Simulation summary

Indium as a solute on the (111) face of Cu (copper) (space group Fm-3m) (unreconstructed, with the A step (close-packed, with a square microfacet), on the vicinal (557) surface with terraces 12.4 Å wide, one In per 7.6 Å of step, with In in place of a top-layer Cu atom in the terrace's middle) was studied in GGA-PBEsol (remark: converged only to about 0.04 eV), where its change in the work function from the clean surface's equals -0.07 eV.